Ca3Pd8Au (space group #8), neutral missing Pd atom (site 1 of 4), 36-atom cell, from the pure elements by r2SCAN meta-GGA -> formation energy 1.24 eV
ordered HfS1.5Se0.5 (space group #11), neutral interstitial H, 24-atom cell, from the pure elements by r2SCAN+D3(BJ)-ATM -> formation energy 0.97 eV
Ti4CoZn3 (space group #123), neutral missing Ti atom (next to 4 Co, 6 Ti and 4 Zn), 32-atom cell, from the pure elements by DFT (PBEsol) -> formation energy 1.57 eV
Pt6ZnSb (space group #123), neutral missing Pt atom (next to 8 Pt and 4 Zn), 32-atom cell, from the pure elements by DFT (PBEsol) -> formation energy 1.65 eV
Au4In3Sn2Sb (space group P3m1), neutral Sn-on-Au antisite (next to 1 Au, 1 In and 6 Sn), 30-atom cell, from the pure elements by r2SCAN-L (remark: doubtful: it includes the strain energy of another functional's geometry) -> formation energy 0.97 eV
CrAl (space group Pnma), neutral Cr vacancy (next to 10 Al and 4 Cr), 32-atom cell, Al-rich by r2SCAN meta-GGA (remark: doubtful: it includes the strain energy of another functional's geometry) -> formation energy -2.23 eV
Ti3Ag2 (space group #139), neutral missing Ti atom (next to 8 Ti), 25-atom cell, Ag-rich by optB88-vdW (remark: doubtful: it includes the strain energy of another functional's geometry) -> formation energy 1.57 eV
SnGe7Si4 (space group Pm), neutral Ge vacancy (site 4 of 7), 24-atom cell, from the pure elements by PET-OMat-S (machine-learned potential) -> formation energy 2.58 eV
CuCrO2 (copper(I) chromite) (space group #12), neutral Cu-on-Cr antisite, 32-atom cell, from the pure elements by optB88-vdW (remark: doubtful: it includes the strain energy of another functional's geometry) -> formation energy 3.99 eV
ScHf5N5 (space group #2), neutral missing Hf atom (site 3 of 3), 33-atom cell, from the pure elements by r2SCAN meta-GGA -> formation energy 2.98 eV
Cs2BiCl5 (space group #107), neutral native Cs interstitial, 32-atom cell, from the pure elements by r2SCAN meta-GGA -> formation energy -1.05 eV
Y6GaTe5 (space group #12), neutral missing Te atom (site 2 of 3), 36-atom cell, from the pure elements by DFT (PBEsol) -> formation energy 3.69 eV
Pd5Cu5B2 (space group #216), neutral interstitial O, 24-atom cell, from the pure elements by r2SCAN meta-GGA -> formation energy 0.09 eV
Y8CTe3S3 (space group #166), neutral Te-on-Y antisite (5-fold site), 30-atom cell, from the pure elements by DFT-LDA (remark: doubtful: it includes the strain energy of another functional's geometry) -> formation energy 1.74 eV
Ba6PtAu2Zn (space group #146), neutral native Pt interstitial, 30-atom cell, from the pure elements by r2SCAN+SOC (remark: doubtful: it includes the strain energy of another functional's geometry) -> formation energy -1.50 eV
HfCuAl2 (space group #123), neutral missing Cu atom, 32-atom cell, from the pure elements by SG4 (remark: doubtful: it includes the strain energy of another functional's geometry) -> formation energy 1.90 eV
TiTe2 (titanium(IV) telluride) (space group #186), neutral interstitial H, 24-atom cell, Te-rich by r2SCAN+D3(BJ) -> formation energy 0.94 eV
Pd2AuSnSb (space group #156), neutral missing Sb atom, 30-atom cell, from the pure elements by DFT (PBEsol) -> formation energy 1.51 eV
RbHgTlCl6 (space group #149), neutral interstitial O, 27-atom cell, from the pure elements by DFT-LDA (remark: doubtful: it includes the strain energy of another functional's geometry) -> formation energy 0.21 eV
Ta3WS7Se (space group #8), neutral missing Ta atom (site 3 of 3), 36-atom cell, from the pure elements by rVV10 -> formation energy 5.15 eV
Sn2Ge2SSe7 (space group P3m1), neutral Sn interstitial, 36-atom cell, from the pure elements by mBEEF (remark: doubtful: it includes the strain energy of another functional's geometry) -> formation energy 1.12 eV
RuCoAl2 (space group Pmm2), neutral Ru vacancy (next to 8 Al), 24-atom cell, from the pure elements by HSE06 hybrid DFT (remark: doubtful: it includes the strain energy of another functional's geometry) -> formation energy 1.84 eV
Nb3VN4 (space group #156), neutral missing N atom (site 3 of 4), 32-atom cell, from the pure elements by SevenNet-0 (machine-learned potential) -> formation energy 1.91 eV
VCo3Si5 (space group #119), neutral interstitial O, 36-atom cell, from the pure elements by HSE06 hybrid DFT (remark: doubtful: it includes the strain energy of another functional's geometry) -> formation energy -1.14 eV
AsS2, neutral missing S atom (next to 1 S) in a sheet, 30-atom cell, S-rich by HSE06 hybrid DFT (remark: doubtful: it includes the strain energy of another functional's geometry) -> formation energy 0.91 eV
TaNb3W3Mo (space group #160), neutral Mo-on-Nb antisite (next to 6 Nb and 2 W), 32-atom cell, from the pure elements by WC (remark: doubtful: it includes the strain energy of another functional's geometry) -> formation energy -0.21 eV
W2N3 (ditungsten trinitride) (space group #8), neutral native W interstitial, 30-atom cell, W-rich by vdW-DF2 (remark: doubtful: it includes the strain energy of another functional's geometry) -> formation energy 3.55 eV
La8Sn5Te (space group #82), neutral missing La atom (site 1 of 2), 28-atom cell, from the pure elements by r2SCAN+SOC (remark: doubtful: it includes the strain energy of another functional's geometry) -> formation energy 2.13 eV
In3Ga4AsSb6 (space group #1), neutral Ga-on-In antisite (site 3 of 3), 28-atom cell, from the pure elements by PET-OMAD-S (machine-learned potential) -> formation energy -0.14 eV
Mg2RuCoSb2 (space group #15), neutral Ru-on-Sb antisite, 24-atom cell, from the pure elements by SOGGA (remark: doubtful: it includes the strain energy of another functional's geometry) -> formation energy 2.73 eV
K2NbCl6 (potassium hexachloroniobate(IV)) (space group #164), neutral interstitial H, 27-atom cell, from the pure elements by r2SCAN meta-GGA (remark: doubtful: it includes the strain energy of another functional's geometry) -> formation energy 0.47 eV
SrNb6Sn6 (space group #191), neutral missing Sn atom (site 3 of 3), 26-atom cell, from the pure elements by OFR2 -> formation energy 3.16 eV